Computed values

| Crystal | Symmetry | Method | Remark | Result |
|---|---|---|---|---|
| lacunar spinel GeV₄S₈ | - | r2SCAN meta-GGA | - | mean αL (1000 K) 12.6 ×10⁻⁶ K⁻¹; mean αL (1300 K) 12.6 ×10⁻⁶ K⁻¹ |
| SrZnO₂ (strontium zincate) | P3₁21 | r2SCAN meta-GGA | without LO-TO splitting | top zone-centre optical mode 642 cm^-1 |
| Ga₂SiSe | I-42d | r2SCAN meta-GGA | - | frequency of the most intense Raman mode 189 cm^-1; strongest Raman peak area as % of total spectral area 39; Raman efficiency of the strongest peak 2800 ×10⁻⁹ per cm per sr; total Raman scattering efficiency 7200 ×10⁻⁹ per cm per sr; orientationally averaged clamped-ion permittivity 11.05 |
| cesium platinum carbide Cs₂PtC₂ | P-3m1 | r2SCAN meta-GGA | - | frequency of the strongest IR mode 547 cm^-1; maximum IR mode intensity 143 km/mol; total infrared absorption intensity 394 km/mol; frequency of the highest polar LO mode 551 cm^-1 |